Relaxed structures from a DFT study of interstitial V at the 90° Shockley partial in Si (Fd-3m)

They can include metastable forms and reference structures, such as a clean host or a free molecule. Learned potentials proposed many of the starting structures, and made any amorphous part.

The defect in the dipole's cell (Si576V, charge +2, net moment 3 μB), relaxed in r2SCAN:
577
Lattice="18.8602 -18.9094 0.0129 21.0645 18.9094 -0.0214 0 0 15.3992" pbc="T T T"
Si 19.64 -16.149 0.018
Si 21.828 -15.348 0.019
Si 15.072 -12.994 0.014
Si 21.736 -12.991 0.014
Si 17.294 -12.201 0.016
Si 23.921 -12.166 0.012
Si 10.549 -9.86 0.016
Si 17.261 -9.836 0.012
Si 23.894 -9.825 0.009
Si 19.487 -9.053 0.011
Si 19.514 -6.694 0.011
Si 26.106 -6.717 0.001
Si 28.342 -6.028 0.024
Si 8.26 -5.882 0.01
Si 15.07 -5.896 0.005
Si 21.742 -5.904 0.008
Si 15.166 -3.53 0.004
Si 21.833 -3.547 0.008
Si 3.682 -2.757 0.02
Si 17.44 -2.756 0.005
Si 24.063 -2.751 0.002
Si 17.73 -0.406 0.014
Si 1.081 0.398 0.029
Si 19.966 0.402 -0.004
Si 34.021 2.71 0.01
Si 7.337 2.79 0.002
Si 20.251 2.751 0.007
Si 13.741 2.894 0.017
Si 29.327 3.447 0.039
Si 15.95 3.604 0.007
Si 22.498 3.552 0.006
Si 36.232 3.552 0.003
Si 29.36 5.844 0.018
Si 16.015 5.938 0.009
Si 22.612 5.91 0.004
Si 31.61 6.648 -0.002
Si 18.224 6.71 0.003
Si 24.856 6.686 0.008
Si 11.647 9.056 -0.01
Si 18.25 9.055 0.004
Si 24.892 9.052 0.004
Si 13.853 9.815 0.024
Si 20.457 9.849 -0.002
Si 27.128 9.831 0.014
Si 20.426 12.204 -0.004
Si 27.104 12.207 0.001
Si 16.032 12.93 -0.011
Si 22.633 12.996 -0.005
Si 22.54 15.354 -0.007
Si 18.115 16.132 -0.011
Si 28.425 -3.697 0.052
Si 30.696 -2.959 0.146
Si 3.347 -0.398 0.081
Si 7.627 0.427 0.072
Si 13.839 12.147 0.055
Si 13.345 0.612 0.263
Si 31.207 -0.648 0.686
Si 11.132 0.616 1.255
Si 33.403 -0.611 1.697
Si 11.719 -3.423 1.806
Si 10.576 2.867 1.76
Si 16.327 -16.143 1.942
Si 18.528 -15.342 1.944
Si 18.424 -12.985 1.939
Si 25.022 -12.961 1.923
Si 13.9 -12.252 1.937
Si 20.632 -12.196 1.937
Si 13.893 -9.86 1.929
Si 20.597 -9.84 1.933
Si 27.186 -9.825 1.91
Si 16.133 -9.061 1.939
Si 29.408 -9.114 1.929
Si 9.432 -9.038 1.942
Si 22.807 -9.042 1.935
Si 16.165 -6.685 1.941
Si 22.831 -6.69 1.932
Si 9.436 -6.634 1.93
Si 18.412 -5.907 1.938
Si 25.051 -5.91 1.927
Si 11.688 -5.822 1.869
Si 25.138 -3.554 1.908
Si 4.835 -3.534 1.949
Si 18.513 -3.544 1.942
Si 33.78 -2.91 1.937
Si 20.763 -2.75 1.934
Si 27.361 -2.761 1.943
Si 14.056 -2.701 1.909
Si 21.026 -0.398 1.918
Si 27.505 -0.343 1.933
Si 23.29 0.406 1.877
Si 37.711 0.407 1.913
Si 4.074 2.76 1.934
Si 16.962 2.755 1.937
Si 23.607 2.752 1.921
Si 32.745 3.389 1.926
Si 19.187 3.549 1.935
Si 25.896 3.508 1.924
Si 6.225 3.606 1.905
Si 12.709 3.728 1.922
Si 32.722 5.807 1.919
Si 19.294 5.903 1.93
Si 25.984 5.883 1.924
Si 12.734 6.035 1.931
Si 14.949 6.734 1.935
Si 21.517 6.701 1.929
Si 8.341 6.762 1.863
Si 28.268 9.035 1.937
Si 14.958 9.06 1.946
Si 21.555 9.06 1.927
Si 17.156 9.842 1.93
Si 23.779 9.849 1.927
Si 17.126 12.184 1.93
Si 23.757 12.213 1.924
Si 19.315 12.986 1.923
Si 25.98 13.01 1.926
Si 19.219 15.336 1.916
Si 21.402 16.144 1.916
Si 21.082 18.502 1.925
Si 29.417 -6.795 1.954
Si 31.609 -6.029 2.022
Si 7.058 -2.705 1.957
Si 14.525 -0.373 2.01
Si 4.477 0.414 2.001
Si 16.742 0.402 1.962
Si 30.393 2.651 2.006
Si 28.248 6.635 1.959
Si 31.613 -3.705 2.132
Si 6.79 -0.339 2.107
Si 29.779 0.346 2.293
Si 11.231 -0.342 3.463
Si 34.279 0.352 3.709
Si 9.466 3.681 3.695
Si 26.088 -9.072 3.839
Si 12.777 -9.03 3.847
Si 12.792 -6.63 3.825
Si 28.302 -6.033 3.848
Si 21.851 -3.553 3.847
Si 24.083 -2.761 3.846
Si 10.659 -2.649 3.754
Si 24.261 -0.407 3.832
Si 36.585 -0.418 3.79
Si 1.102 0.406 3.846
Si 33.992 2.715 3.831
Si 13.682 2.782 3.829
Si 22.513 3.548 3.849
Si 36.217 3.539 3.836
Si 22.625 5.91 3.849
Si 9.448 6.005 3.765
Si 24.87 6.691 3.847
Si 24.91 9.066 3.846
Si 20.417 12.194 3.849
Si 27.148 12.255 3.847
Si 22.623 12.986 3.847
Si 22.522 15.342 3.841
Si 18.124 16.145 3.842
Si 19.647 -16.144 3.869
Si 21.833 -15.341 3.87
Si 15.067 -13.006 3.858
Si 21.733 -12.991 3.863
Si 17.291 -12.211 3.861
Si 23.926 -12.195 3.858
Si 10.548 -9.867 3.862
Si 23.888 -9.851 3.856
Si 17.262 -9.846 3.859
Si 19.488 -9.06 3.858
Si 19.519 -6.701 3.857
Si 26.09 -6.743 3.851
Si 15.054 -5.869 3.864
Si 21.744 -5.906 3.857
Si 8.323 -5.802 3.864
Si 28.344 -3.72 3.855
Si 34.838 -3.619 3.893
Si 15.125 -3.493 3.87
Si 8.311 -3.387 3.855
Si 3.657 -2.766 3.865
Si 17.419 -2.743 3.868
Si 3.334 -0.406 3.871
Si 17.715 -0.393 3.924
Si 13.427 0.425 3.902
Si 19.983 0.4 3.877
Si 26.463 0.405 3.859
Si 26.983 2.724 3.881
Si 20.265 2.751 3.856
Si 7.292 2.892 3.857
Si 15.898 3.552 3.858
Si 29.36 5.82 3.906
Si 15.992 5.904 3.86
Si 31.611 6.637 3.853
Si 18.206 6.687 3.854
Si 11.641 6.766 3.853
Si 18.239 9.036 3.852
Si 11.642 9.086 3.864
Si 13.86 9.807 3.878
Si 20.446 9.838 3.852
Si 27.15 9.862 3.854
Si 13.853 12.128 3.915
Si 16.029 12.949 3.864
Si 30.474 -2.867 4.033
Si 29.33 3.413 3.971
Si 7.7 0.602 4.124
Si 29.892 -0.623 4.513
Si 9.903 0.606 5.124
Si 27.695 -0.622 5.542
Si 10.442 2.85 5.628
Si 11.71 -3.434 5.74
Si 33.42 -0.434 5.721
Si 37.704 0.4 5.712
Si 8.354 6.747 5.714
Si 21.107 18.51 5.745
Si 16.302 -16.151 5.788
Si 18.51 -15.354 5.793
Si 18.413 -12.995 5.79
Si 25.021 -12.945 5.796
Si 13.943 -12.202 5.783
Si 20.622 -12.207 5.789
Si 20.586 -9.852 5.786
Si 13.916 -9.827 5.77
Si 27.193 -9.829 5.76
Si 22.794 -9.062 5.78
Si 29.396 -9.062 5.79
Si 9.431 -9.046 5.788
Si 16.152 -9.046 5.782
Si 16.18 -6.679 5.778
Si 22.813 -6.716 5.782
Si 29.397 -6.737 5.798
Si 9.434 -6.644 5.785
Si 31.604 -6.007 5.84
Si 18.426 -5.905 5.781
Si 25.024 -5.947 5.777
Si 11.682 -5.831 5.763
Si 4.82 -3.551 5.781
Si 25.086 -3.613 5.779
Si 18.534 -3.547 5.778
Si 27.293 -2.901 5.765
Si 20.786 -2.751 5.778
Si 33.713 -2.794 5.785
Si 7.028 -2.708 5.771
Si 14.018 -2.695 5.82
Si 21.052 -0.401 5.794
Si 4.314 0.408 5.823
Si 16.583 0.407 5.847
Si 23.286 0.41 5.784
Si 16.95 2.748 5.785
Si 4.077 2.773 5.783
Si 23.593 2.758 5.781
Si 19.184 3.54 5.778
Si 25.865 3.538 5.788
Si 32.862 3.517 5.786
Si 6.234 3.63 5.801
Si 12.655 3.582 5.755
Si 12.702 5.927 5.764
Si 19.293 5.898 5.777
Si 25.971 5.903 5.78
Si 32.786 5.888 5.775
Si 14.914 6.691 5.785
Si 21.52 6.691 5.775
Si 28.23 6.662 5.804
Si 14.94 9.03 5.8
Si 28.261 9.049 5.783
Si 21.556 9.051 5.774
Si 17.146 9.813 5.777
Si 23.78 9.836 5.773
Si 17.128 12.154 5.775
Si 23.753 12.201 5.769
Si 19.311 12.987 5.772
Si 25.974 12.994 5.77
Si 19.225 15.343 5.77
Si 21.41 16.148 5.768
Si 31.591 -3.685 5.899
Si 6.523 -0.374 5.885
Si 14.261 -0.334 5.948
Si 30.639 2.686 5.884
Si 31.233 0.379 6.147
Si 9.811 -0.374 7.309
Si 26.765 0.342 7.546
Si 10.408 -2.681 7.596
Si 24.446 -0.411 7.642
Si 34.52 0.378 7.607
Si 9.461 3.675 7.587
Si 9.439 5.998 7.641
Si 19.64 -16.148 7.719
Si 21.828 -15.347 7.72
Si 15.073 -12.992 7.714
Si 21.736 -12.991 7.714
Si 17.295 -12.199 7.716
Si 23.921 -12.162 7.712
Si 10.551 -9.86 7.716
Si 17.262 -9.835 7.713
Si 23.897 -9.821 7.708
Si 19.488 -9.051 7.711
Si 12.787 -9.049 7.697
Si 26.104 -9.041 7.685
Si 12.815 -6.665 7.675
Si 19.518 -6.691 7.712
Si 26.126 -6.702 7.7
Si 8.26 -5.883 7.709
Si 15.072 -5.895 7.705
Si 21.746 -5.902 7.708
Si 28.337 -5.934 7.721
Si 28.388 -3.591 7.727
Si 34.818 -3.636 7.683
Si 8.185 -3.51 7.698
Si 15.171 -3.53 7.705
Si 21.852 -3.544 7.709
Si 3.683 -2.756 7.72
Si 17.447 -2.756 7.706
Si 24.086 -2.751 7.702
Si 17.733 -0.407 7.715
Si 36.726 -0.411 7.665
Si 1.079 0.398 7.734
Si 19.97 0.4 7.698
Si 20.255 2.748 7.707
Si 27.025 2.701 7.667
Si 34.019 2.712 7.712
Si 7.337 2.79 7.701
Si 13.741 2.893 7.716
Si 29.332 3.44 7.739
Si 22.503 3.548 7.707
Si 15.95 3.603 7.706
Si 36.229 3.554 7.704
Si 29.364 5.836 7.718
Si 16.015 5.937 7.708
Si 22.615 5.906 7.704
Si 31.611 6.649 7.698
Si 11.642 6.742 7.681
Si 18.224 6.709 7.703
Si 24.859 6.682 7.707
Si 24.893 9.049 7.703
Si 11.641 9.066 7.688
Si 18.251 9.055 7.704
Si 13.849 9.821 7.722
Si 20.457 9.85 7.698
Si 27.13 9.826 7.712
Si 20.427 12.205 7.696
Si 27.105 12.203 7.7
Si 16.024 12.939 7.687
Si 22.634 12.997 7.695
Si 22.541 15.355 7.694
Si 18.111 16.135 7.689
Si 30.598 -2.856 7.848
Si 3.346 -0.398 7.783
Si 7.627 0.428 7.772
Si 13.832 12.153 7.753
Si 13.345 0.611 7.963
Si 31.138 -0.612 8.334
Si 11.131 0.616 8.954
Si 33.335 -0.605 9.357
Si 11.719 -3.424 9.505
Si 10.575 2.867 9.459
Si 16.323 -16.144 9.642
Si 18.525 -15.343 9.645
Si 18.422 -12.987 9.639
Si 25.022 -12.96 9.623
Si 13.9 -12.25 9.637
Si 20.63 -12.197 9.637
Si 13.894 -9.858 9.63
Si 20.596 -9.841 9.633
Si 27.185 -9.821 9.606
Si 16.134 -9.06 9.639
Si 29.402 -9.097 9.626
Si 9.432 -9.039 9.642
Si 22.805 -9.043 9.634
Si 29.402 -6.776 9.629
Si 16.167 -6.684 9.642
Si 22.833 -6.693 9.632
Si 9.436 -6.635 9.63
Si 18.415 -5.906 9.638
Si 25.048 -5.91 9.623
Si 11.688 -5.823 9.569
Si 25.143 -3.559 9.627
Si 4.836 -3.535 9.649
Si 18.523 -3.544 9.644
Si 33.757 -2.892 9.622
Si 20.777 -2.751 9.635
Si 14.057 -2.701 9.607
Si 21.04 -0.4 9.615
Si 27.616 -0.426 9.583
Si 23.309 0.395 9.562
Si 37.7 0.405 9.62
Si 23.615 2.744 9.619
Si 4.074 2.761 9.634
Si 16.963 2.755 9.636
Si 32.739 3.394 9.628
Si 19.188 3.548 9.632
Si 25.906 3.498 9.612
Si 6.225 3.607 9.605
Si 12.708 3.729 9.62
Si 32.723 5.808 9.619
Si 19.295 5.902 9.628
Si 25.987 5.875 9.621
Si 12.733 6.036 9.627
Si 14.949 6.733 9.632
Si 21.518 6.7 9.627
Si 8.34 6.766 9.562
Si 28.268 9.032 9.637
Si 14.957 9.059 9.639
Si 21.556 9.059 9.626
Si 17.155 9.844 9.627
Si 23.78 9.849 9.625
Si 17.124 12.186 9.623
Si 23.757 12.213 9.623
Si 19.313 12.988 9.621
Si 25.981 13.008 9.625
Si 19.218 15.338 9.612
Si 21.401 16.144 9.616
Si 21.075 18.502 9.63
Si 31.596 -6.02 9.715
Si 27.356 -2.782 9.654
Si 7.058 -2.706 9.656
Si 14.525 -0.373 9.709
Si 4.477 0.414 9.702
Si 16.741 0.402 9.661
Si 30.391 2.662 9.723
Si 28.25 6.631 9.657
Si 31.591 -3.696 9.768
Si 6.79 -0.34 9.807
Si 29.813 0.36 9.984
Si 11.231 -0.342 11.162
Si 34.23 0.335 11.384
Si 26.475 0.409 11.442
Si 9.466 3.68 11.394
Si 26.088 -9.071 11.538
Si 12.777 -9.03 11.546
Si 26.091 -6.742 11.547
Si 12.792 -6.63 11.524
Si 10.659 -2.648 11.453
Si 24.274 -0.405 11.528
Si 36.554 -0.421 11.492
Si 1.1 0.406 11.547
Si 33.984 2.703 11.528
Si 13.682 2.783 11.526
Si 22.514 3.547 11.542
Si 36.21 3.533 11.536
Si 22.625 5.91 11.546
Si 9.448 6.004 11.462
Si 24.87 6.692 11.54
Si 11.641 6.766 11.55
Si 18.239 9.037 11.548
Si 24.91 9.066 11.544
Si 20.417 12.194 11.546
Si 27.148 12.255 11.546
Si 22.623 12.986 11.546
Si 22.521 15.342 11.54
Si 18.118 16.146 11.536
Si 19.647 -16.145 11.569
Si 21.832 -15.341 11.57
Si 15.063 -13.01 11.558
Si 21.733 -12.991 11.562
Si 17.288 -12.213 11.561
Si 23.925 -12.195 11.557
Si 10.548 -9.867 11.562
Si 23.889 -9.851 11.555
Si 17.262 -9.848 11.559
Si 19.488 -9.06 11.558
Si 19.52 -6.701 11.558
Si 28.304 -6.039 11.551
Si 15.054 -5.869 11.564
Si 21.746 -5.905 11.556
Si 8.323 -5.802 11.563
Si 28.35 -3.727 11.555
Si 21.857 -3.552 11.56
Si 34.832 -3.618 11.567
Si 15.125 -3.493 11.569
Si 8.311 -3.387 11.554
Si 3.657 -2.766 11.564
Si 24.091 -2.759 11.555
Si 17.419 -2.742 11.565
Si 3.332 -0.407 11.571
Si 17.715 -0.393 11.621
Si 13.427 0.426 11.601
Si 19.984 0.4 11.569
Si 26.985 2.726 11.58
Si 20.265 2.75 11.554
Si 7.292 2.892 11.556
Si 15.898 3.553 11.556
Si 29.358 5.828 11.614
Si 15.991 5.904 11.557
Si 31.609 6.638 11.552
Si 18.206 6.688 11.551
Si 11.641 9.086 11.552
Si 13.86 9.801 11.571
Si 20.446 9.839 11.55
Si 27.15 9.863 11.553
Si 13.854 12.121 11.593
Si 16.027 12.949 11.557
Si 30.484 -2.878 11.701
Si 29.325 3.427 11.673
Si 7.701 0.602 11.823
Si 29.919 -0.628 12.182
Si 9.904 0.606 12.824
Si 27.682 -0.586 13.157
Si 10.443 2.85 13.327
Si 11.709 -3.433 13.439
Si 33.401 -0.459 13.425
Si 37.692 0.397 13.405
Si 8.355 6.741 13.413
Si 21.1 18.509 13.444
Si 16.301 -16.153 13.485
Si 18.51 -15.354 13.492
Si 18.413 -12.995 13.489
Si 25.02 -12.947 13.495
Si 13.938 -12.209 13.482
Si 20.623 -12.206 13.488
Si 13.912 -9.832 13.47
Si 20.588 -9.849 13.486
Si 27.192 -9.836 13.456
Si 22.799 -9.057 13.479
Si 29.4 -9.084 13.49
Si 9.43 -9.044 13.488
Si 16.149 -9.049 13.481
Si 29.41 -6.761 13.479
Si 16.178 -6.682 13.478
Si 22.818 -6.707 13.482
Si 9.434 -6.643 13.485
Si 31.617 -6.038 13.53
Si 18.423 -5.907 13.48
Si 25.035 -5.936 13.474
Si 11.681 -5.83 13.463
Si 31.613 -3.721 13.543
Si 4.82 -3.551 13.48
Si 25.104 -3.595 13.502
Si 18.526 -3.548 13.478
Si 27.337 -2.892 13.483
Si 33.727 -2.814 13.479
Si 7.028 -2.708 13.47
Si 14.017 -2.695 13.518
Si 20.775 -2.75 13.476
Si 21.045 -0.4 13.489
Si 4.316 0.407 13.521
Si 16.583 0.408 13.545
Si 23.276 0.418 13.466
Si 16.95 2.749 13.484
Si 4.077 2.772 13.482
Si 23.587 2.765 13.48
Si 19.183 3.541 13.476
Si 25.856 3.55 13.474
Si 32.857 3.503 13.485
Si 6.234 3.628 13.5
Si 12.656 3.581 13.454
Si 12.702 5.926 13.461
Si 19.293 5.899 13.476
Si 25.968 5.912 13.477
Si 32.779 5.88 13.473
Si 14.915 6.691 13.484
Si 21.519 6.692 13.472
Si 28.226 6.672 13.505
Si 14.94 9.03 13.496
Si 21.555 9.051 13.472
Si 28.259 9.057 13.485
Si 17.146 9.812 13.475
Si 23.78 9.836 13.471
Si 17.128 12.153 13.469
Si 23.752 12.201 13.467
Si 19.311 12.986 13.47
Si 25.973 12.994 13.469
Si 19.221 15.342 13.464
Si 21.407 16.147 13.466
Si 6.525 -0.374 13.583
Si 14.261 -0.333 13.646
Si 30.625 2.677 13.591
Si 31.196 0.354 13.878
Si 9.811 -0.374 15.009
Si 26.666 0.404 15.24
Si 10.408 -2.681 15.296
Si 24.388 -0.41 15.345
Si 34.512 0.375 15.297
Si 9.462 3.673 15.287
Si 9.44 5.996 15.34
Si 12.786 -9.051 15.397
Si 26.104 -9.057 15.385
Si 12.814 -6.665 15.374
Si 34.824 -3.646 15.384
Si 8.185 -3.509 15.398
V 28.796 -1.204 15.36
Si 36.725 -0.415 15.364
Si 27.01 2.743 15.367
Si 11.645 6.734 15.382
